Computed values

Crystal & Symmetry & Method & G [GPa] & E [GPa] \\
\hline
MgCu4Sn & F-43m & r2SCAN meta-GGA & 64 & 162 \\